Calculated properties

formula, system, theory, remark, segregation energy from the same sort of site in bulk NiAl (negative if bound) (most stable site) [eV]
W substituting for Ni at the Σ3 (112)[11̄0] symmetric tilt grain boundary in CsCl-type NiAl, solute coverage 1.24 atoms/nm², GGA-PBEsol, not checked against measurements, -0.59